Crystal  Space group  Case  Functional  Result
ZrMnGe  I4/mmm  -  DFT-PBEsol  density of states within about 0.2 eV of the Fermi energy 0.724 states/eV per atom; DOS spin polarization near E_F 26.39 %; largest local spin magnetic moment μ_spin 1.900 μB; magnetocrystalline anisotropy energy E_MCA (positive favors an easy axis) 0.102 meV atom⁻¹; magneto-crystalline anisotropy energy (MAE) per volume (positive values favour an easy axis) 1.032 MJ/m³; element-resolved orbital moment for the most magnetic element 0.015 μB
IrAg2CuAl4  P3m1  +1.5% biaxial strain in the (0001) plane  BEEF-vdW  density of states within about 0.2 eV of the Fermi energy 0.251 states/eV per atom; strain energy E_s 5.011 meV atom⁻¹; average in-plane stress (σ_xx + σ_yy)/2 (tensile > 0) 3.252 GPa